First-principles data

BaCuAs2 [Fmm2]
functional: DFT (r2SCAN)
λ at the reflectance dip: 500 nm
reflectance at the dip: 32 %